DFT results

Fe1 Sb2 Tb6 (#189)
functional: r2SCAN+rVV10
remark: 4f levels left out
DOS at the Fermi level (SOC included): 0.73 per eV per atom

LaPtZn2Ga (Imm2)
functional: r2SCAN
DOS at the Fermi level (SOC included): 0.64 per eV per atom

Ba2 O4 Pa1 (#55)
functional: r2SCAN
DOS at the Fermi level (SOC included): 0.07 per eV per atom

Hf6 Rh5 Zn1 (#71)
functional: r2SCAN
DOS at the Fermi level (SOC included): 0.76 per eV per atom
cohesive energy with SOC: 6.09 eV per atom

Ag2 La3 Pt1 (#65)
functional: r2SCAN
DOS at the Fermi level (SOC included): 0.85 per eV per atom

Ag1 Au2 Pd5 (#55)
functional: r2SCAN
DOS at the Fermi level (SOC included): 0.75 per eV per atom

As3 Sc6 Se2 Te1 (#12)
functional: r2SCAN
DOS at the Fermi level (SOC included): 0.43 per eV per atom

Mo1 V2 W6 (#164)
functional: r2SCAN
DOS at the Fermi level (SOC included): 0.38 per eV per atom

Hf1 La2 N4 Np1 (#10)
functional: r2SCAN
DOS at the Fermi level (SOC included): 0.40 per eV per atom

Pt2 Ru1 Sc3 (#123)
functional: r2SCAN
DOS at the Fermi level (SOC included): 0.34 per eV per atom
cohesive energy with SOC: 5.85 eV per atom

Au3 Ba1 Mg5 (#63)
functional: r2SCAN
DOS at the Fermi level (SOC included): 0.51 per eV per atom

InBi (Fm-3m)
functional: r2SCAN+rVV10
DOS at the Fermi level (SOC included): 0.46 per eV per atom

Pt5 Sc1 Sn5 Zr4 (#160)
functional: r2SCAN
DOS at the Fermi level (SOC included): 0.26 per eV per atom

C1 Nb3 Te3 (#11)
functional: r2SCAN
DOS at the Fermi level (SOC included): 0.37 per eV per atom

Au2 Sb2 Te1 (#36)
functional: r2SCAN+rVV10
DOS at the Fermi level (SOC included): 0.51 per eV per atom

UWB4 (Cmmm)
functional: r2SCAN
DOS at the Fermi level (SOC included): 0.40 per eV per atom

NiInHfS3 (P-1)
functional: r2SCAN
DOS at the Fermi level (SOC included): 0.19 per eV per atom

As1 Ba1 Bi1 Ni1 (#129)
functional: r2SCAN+rVV10
DOS at the Fermi level (SOC included): 0.82 per eV per atom

Au1 Pd4 Sn1 (#12)
functional: r2SCAN
DOS at the Fermi level (SOC included): 0.43 per eV per atom

Sc6GaTe3S2 (C2/m)
functional: r2SCAN
DOS at the Fermi level (SOC included): 0.48 per eV per atom

Au6 Mg5 Y1 (#10)
functional: r2SCAN
DOS at the Fermi level (SOC included): 0.34 per eV per atom

AgPt4Se8 (F-43m)
functional: r2SCAN
DOS at the Fermi level (SOC included): 0.44 per eV per atom

Pt4 Sc4 Y5 (#87)
functional: r2SCAN
DOS at the Fermi level (SOC included): 0.95 per eV per atom
cohesive energy with SOC: 5.31 eV per atom

Sc1 Sn1 Ti1 (#129)
functional: r2SCAN
DOS at the Fermi level (SOC included): 0.63 per eV per atom

B1 Se1 Te2 Th4 (#10)
functional: r2SCAN+rVV10
DOS at the Fermi level (SOC included): 0.61 per eV per atom

Th3Ga2 (P4/mbm)
functional: r2SCAN
DOS at the Fermi level (SOC included): 1.12 per eV per atom

HfZr2 (Pnma)
functional: r2SCAN
DOS at the Fermi level (SOC included): 0.72 per eV per atom
cohesive energy with SOC: 5.72 eV per atom

Li3 Np3 Ru1 S8 (#166)
functional: r2SCAN
DOS at the Fermi level (SOC included): 0.33 per eV per atom

PdAu6In2 (C2/m)
functional: r2SCAN
DOS at the Fermi level (SOC included): 0.29 per eV per atom

In2 Pd1 Pt1 Ti2 (#187)
functional: r2SCAN
DOS at the Fermi level (SOC included): 0.50 per eV per atom

Au1 Ga2 Rh3 (#123)
functional: r2SCAN
DOS at the Fermi level (SOC included): 0.48 per eV per atom

Al3 W1 Zr2 (#166)
functional: r2SCAN
DOS at the Fermi level (SOC included): 0.69 per eV per atom
cohesive energy with SOC: 5.35 eV per atom